| compound | symmetry | system | functional | remark | result |
|---|---|---|---|---|---|
| periclase (MgO) | - | Na replacing Mg adjacent to B replacing Mg (Na$_{\mathrm{Mg}}$–B$_{\mathrm{Mg}}$), charge +1, spin 1/2, about C1 symmetry, nucleus: Mg with 6 O at 2.05 to 2.15 Å, 2.15 Å from the atom with the most spin | PBEsol on HSE06 geometries | - | C$_{Q}$(²⁵Mg) 2.36 MHz; spin-up minus spin-down electron count in the atom's Voronoi cell -0.003 electrons |
| the gas-phase protolysis SiClI(CH3)2 + HI → SiClI2CH3 + CH4 | - | - | PW6B95-D3(BJ)//ωB97X-D3(BJ) | the same calculation in ωB97M-V missed its lab check on activation energies | activation enthalpy at 298 K relative to the separated reactants on the singlet surface 172.4 kJ mol⁻¹ |
| tetragonal HfSiO$_{4}$ | #141 | B replacing Si adjacent to B replacing Si (B$_{\mathrm{Si}}$–B$_{\mathrm{Si}}$), charge -1, spin 1/2, about C1 symmetry, nucleus: B with 4 O at 1.50 to 1.51 Å, part of the defect, 3.53 Å from the atom with the most spin | r2SCAN on HSE06 geometries | this charge is never the stable one; in a test radical the isotropic part was over 25% off the all-electron value | a$_{iso}$(¹¹B) -1.44 MHz; A$_{dip}$(¹¹B) (A∥ = A$_{iso}$ + 2A_dip) 0.49 MHz |
| hexagonal TaN | #187 | bound Ar–vacancy pair, with the vacancy on the N site,, Ar coordination: 6 Ta + 8 N | r2SCAN meta-GGA | - | net Bader charge of argon -0.58 e; Ar Bader volume 12.2 Å3 |
| pristine platinum (111) substrate | - | Ti atom (in C6H18N3Ti; bonded to 3 N, and to 3 Pt of the surface) of the adsorbed product of the step Ti(NMe2)4 → Ti(NMe2)3* + NMe2*, surface coverage 0.94 nm⁻² | r2SCAN ΔSCF on r2SCAN+rVV10 geometries | its lab check passed, but had no case like this; the program warned about the relaxation's electronic state; its calibration, in a metal, may not carry over; the product may have lower forms; less sure for a transition metal in a compound | E$_{B}$(Ti 2p3/2) (E$_{F}$ = 0, calibrated to one experimental line) 455.02 eV |
| alpha-quartz SiO$_{2}$ | - | C replacing O adjacent to C replacing O (C$_{\mathrm{O}}$–C$_{\mathrm{O}}$), energetically preferred configuration in each charge state | DD-r2SCAN | not checked against measurements | (0/-1) CTL above the VBM 7.61 eV |
| amorphous phase of In-Ga-Zn-O with 3:1:1 cation stoichiometry | - | O atom (bonded to 2 In, 1 Ga and 1 Zn; 3.67 Å from the defect) at an O vacancy with one H 2.9 Å away (charge -1; as H on metal; the missing O was bonded to 2 In, 1 Ga and 1 Zn; the metals nearest to the vacant site are In at 1.4 Å, Ga at 1.7 Å, In at 2.5 Å, Zn at 2.5 Å and In at 3.6 Å) | HSE06 on r2SCAN geometries | such values missed their lab check; a learned potential made the glass; metals trap two of the electrons, and in HSE06 such forms are almost never as stable as charge +1 | ¹⁷O quadrupole coupling constant (C_Q) 1.64 MHz |
| cyclic CH(SiCl$_{3}$)CHCHCHCH adsorbed on the Si-terminated HfSi(210) surface (lattice parameters b < c < a) | - | - | rev-vdW-DF2 | - | minimum bond length from adsorbed-species chlorine to surface hafnium 2.94 Å; minimum bond length from adsorbed-species carbon to surface hafnium 2.76 Å; d$_{max}$(Cl-Si) within the adsorbate 2.11 Å; length of the Si–C bond in the adsorbed state 1.88 Å; longest C–C bond in the adsorbed species 1.51 Å |
| NiSi | Pnma | randomly placed Nb atoms on Ni sites, 3.1 per 100 lattice sites, or 6% of the Ni sites | DFT (PBEsol) | - | shortest Nb–Nb distance 2.66 Å; closest Nb···Ni contact 2.61 Å; closest Nb···Si contact 2.43 Å; shortest Ni–Ni distance 2.49 Å; closest Ni···Si contact 2.17 Å; shortest Si–Si distance 2.38 Å |
| Si$_{2}$Cl$_{6}$* → 2 SiCl$_{3}$* on mixed Co/Si-terminated CoSi(100) with 2.6 CH$_{2}$CHCH$_{2}$/nm² preadsorbed | - | simulation cell of 1.17 nm² in the surface plane | optB88-vdW//rev-vdW-DF2 | the same calculation in rev-vdW-DF2 missed its lab check on clean surfaces' barriers | apparent activation energy relative to the gas-phase reactant -0.14 eV; change in transition-state energy from the clean surface, with both energies relative to the gas 1.33 eV |
| aminated monoclinic HfO$_{2}$(001) with 3.8 × 10¹⁴ cm⁻² bridging NH$_{2}$ and 3.8 × 10¹⁴ cm⁻² bridging OH | - | surface Hf atom (bonded to 6 O; 1.7 Å below the adsorbate-free surface's top heavy atom) beside intact adsorbed O3, surface coverage 0.95 nm⁻² | HSE06 ΔSCF on r2SCAN+rVV10 geometries | its lab check passed, but had no case like this; the surface is metastable, as it has a lower form; at best metastable, as a reacted form is lower; a bond of the surface opens; less sure for a transition metal in a compound | Hf 4f7/2 CLS relative to the substrate component 0.07 eV |
| regular Si–O bond in the interfacial region of SiO$_{2}$ on Si(001) | - | 0.5 Å into the Si from interface 1, total charge 0, reaction: Si-O + H2O → Si-OH + H-O | r2SCAN meta-GGA | one path at one site in one model; not checked against measurements | forward energy barrier 1.50 eV; activation energy of the reverse reaction 0.75 eV; energy of the final state relative to the initial state 0.75 eV |
| Cu substituting for Co at the Σ9 (221)[1-10] symmetric tilt grain boundary in fluorite CoSi2 | - | 0.79 solute atoms per nm² | r2SCAN meta-GGA | not checked against measurements | lowest segregation energy relative to the same kind of site in bulk CoSi$_{2}$ (negative if bound) -0.05 eV |
| monoclinic (P21/c) ZrO2 with Sr on 3.12% of the cation sites and W on 3.12% of the cation sites | - | stress-free, one quasi-random Zr30SrWO64 cell | HSE06 on r2SCAN+rVV10 geometries | not checked against measurements | highest occupied state relative to that of the ferroelectric Pca2_1 phase (anion alignment) -0.04 eV; anion-aligned conduction band edge, with the polar Pca21 phase's conduction band edge as zero -0.13 eV |
| a single Ru adatom at an A step (with a square microfacet), with Si in every third site of its edge, of Ru(0001) | - | - | transition-state theory on r2SCAN+rVV10 with PBEsol's prefactor | this method missed its lab check on barriers; functionals disagree on its spin; the slab's magnetism may be an artefact; the added element's arrangement is assumed | terrace hopping rate per path at 25 °C 4800 s⁻¹; terrace hopping rate per path at 100 °C 280000 s⁻¹; terrace hopping rate per path at 250 °C 3e+07 s⁻¹; terrace hopping rate per path at 400 °C 4e+08 s⁻¹ |
| La atom dissolved interstitially in amorphous Ta$_{39}$Al$_{14}$N$_{47}$ | - | optimized from starting points in the largest free-volume pockets, avg. over sites | PBEsol on r2SCAN geometries | the same calculation in r2SCAN missed its lab check; a learned potential made the glass; other atoms move most in some hops; single hops understate the barrier to diffusion | E$_{m}$ of the easiest single hop 2.37 eV; insertion energy at the transition state of the easiest hop, with respect to bulk La 2.42 eV |